First-principles data

thermal ALD of PtSi on Si-terminated PtSi(011) (axes b < a < c) from Pt(PF3)4, then SiCl4, then H2, doses: 10 Pa for 2 s then 100 Pa for 10 s then 100 Pa for 10 s, with 5 s purges by a mean-field microkinetic model on RPBE//rev-vdW-DF2 (worse than guessing on published processes) (remark: this model missed its lab check; growth from the precursor alone may be false; saturation is unsure, as dense layers rebuild the surface; no growth of PtSi; that may be false, as this functional puts deposition too far uphill) -> net Pt growth per cycle (100 °C) 0.00 atoms/nm², net Si growth per cycle (100 °C) 0.00 atoms/nm², net Pt growth per cycle (200 °C) 0.00 atoms/nm², net Si growth per cycle (200 °C) 0.00 atoms/nm², net Pt growth per cycle (300 °C) 0.00 atoms/nm², net Si growth per cycle (300 °C) 0.00 atoms/nm²